First-principles data

formula, space group, case, theory, remark, ΔHf [eV per atom], expt.
strontiofluorite (SrF2), -, -, PW91, -, -4.18, formation enthalpy -1216.3 kJ/mol (298 K)
NiAsSe3, C2/m, -, LDA, -, -0.10, -
orthorhombic tridymite (SiO2), C2221, -, PBEsol, -, -2.86, "SiO2 (phase not stated): formation enthalpy -217.7 kcal/mol (298 K, crystalline)"
Sb2Se3, Pnma, "sheet, 1 layer", PBE+D3, doubtful: it includes the strain energy of another functional's geometry, -0.14, -